Within PBEsol, Ce-doped monoclinic Hf0.5Zr0.5O2 (P21/c) with 6.25% of cation sites substituted (epitaxially strained to the (001) plane of the polar phase at +3% biaxial strain, in its own lowest-energy orientation, single Hf15Zr15Ce2O64 SQS) (remark: not checked against measurements) is found to have an energy referenced to the polar Pca21 film of -105.7 meV per formula unit. Tin incorporated on the silicon sublattice paired with a sodium interstitial defect (Sn_{Si}–Na_{i}) in low quartz (SiO2) (energetically preferred configuration in each charge state) was studied in r2SCAN (remark: not checked against measurements), where its ΔV_rel (q = +1, E_F = E_V) equals 25.9 Å3, its Ω_rel for q = +1 with E_F at the conduction-band minimum equals 40.8 Å3, its dE_f/dε_∥ ((001) biaxial strain, tension positive, charge state +1, E_F = E_VBM) equals -110 meV/%, its lowest slope of formation energy vs. tensile strain among defect orientations, uniaxial stress along [100], charge +1, Fermi level at the valence band maximum equals -80 meV/% and its max ∂E_form/∂ε for [100] uniaxial stress, tension positive, maximum taken over orientations, charge state q = +1, ε_F = VBM equals 22 meV/%. Tin incorporated on the hafnium sublattice paired with tantalum incorporated on the hafnium sublattice (Sn_{Hf}–Ta_{Hf}) in monoclinic HfO2 (N↑ − N↓ equivalent to 1 μB at q = 0 and 0 μB at q = -1) was studied in r²SCAN + one-dimensional multiphonon theory with HSE06 coupling (remark: one charge is never the lowest (negative U); from an extrapolated curve; near or past the s-wave limit, so it only shows fast capture; such values missed their lab check badly, and real capture can be far faster), where its electron capture cross section by direct multiphonon emission at room temperature for the defect in charge state 0 equals 4.2e-14 cm². An O atom (bonded to 2 In and 1 Ga at 1.85 to 2.16 Å) in indium gallium oxide (amorphous, 2 In per 1 Ga) (sample 6, generated by quenching, no defect introduced) was studied in r2SCAN (remark: such values missed their lab check; a learned potential made the glass), where its electric quadrupole coupling constant C_Q of the O-17 nucleus equals 4.70 MHz and its electric field gradient asymmetry parameter equals 0.47.